We ran RPBE at r2SCAN's lattice on the complex formed by nitrogen at the oxygen position and gallium at the indium position in bixbyite indium(III) oxide in Ia-3, #206 (charge +3, C1 symmetry) and found that its bond length N-O (at the defect) is 1.264 Å.